First-principles data

Crystal	Space group	Functional	Result
monoclinic Np2LiK3Se6	C2/m, No. 12	HSE	calculated least direct gap 2.29 eV
orthorhombic Sn3RuNb12	Pmmm, No. 47	r²SCAN	states at the Fermi level per eV per atom of its element (Nb 4d) 0.87; states at the Fermi level per eV per atom of its element (Ru 4d) 0.44; states at the Fermi level per eV per atom of its element (Sn 5s) 0.021; states at the Fermi level per eV per atom of its element (Sn 5p) 0.15
rhombohedral Zn2PdMg4	R-3m, No. 166	r²SCAN	states at the Fermi level 0.31 per eV per atom
orthorhombic InK3Sb2	Ibam, No. 72	r2SCAN+rVV10	mean electron mass 0.64 m_e
Li5Ca9(BO3)7F2	P1	r²SCAN	elastic constant (C24) -0.2 GPa; elastic constant (C25) 1.9 GPa; elastic constant (C26) 9.3 GPa; elastic constant (C34) -3.3 GPa; elastic constant (C35) 7.7 GPa; elastic constant (C36) 5.7 GPa
tetragonal Ga2NiMn	P4/mmm, No. 123	r²SCAN	mean interband ε2 from 800 to 2500 nm 20
triclinic Ti5Li7O12	P1, No. 1	r2SCAN+U shifted to the HSE06 gap	refractive index at long wavelengths 2.24; electronic permittivity 5.02; refractive index at 589 nm 2.92; birefringence at long wavelengths 0.359; birefringence at 589 nm 1.191; onset of direct absorption at 1 per μm 1.85 eV
orthorhombic CuSr2Ge2Si	Fmmm, No. 69	r²SCAN	elastic constant (C44) 36.7 GPa; elastic constant (C55) 62.7 GPa; elastic constant (C66) 37.0 GPa